Computed values

r2SCAN run on α-Ge, substitutional silicon impurity neighboring a substitutional silicon impurity, at the measured lattice, charge 0 (remark: such values missed their lab check; one k-point can split like atoms by about 0.3 eV) finished: Ge 2p ΔBE (initial state, defective minus perfect crystal, 6-atom average at 3.0 Å from the defect center) = -0.02 eV, Ge 2p ΔBE (initial state, defective minus perfect crystal, 8-atom average at 4.2 Å from the defect center) = 0.00 eV, Ge 2p ΔBE (initial state, defective minus perfect crystal, 2-atom average at 5.0 Å from the defect center) = 0.02 eV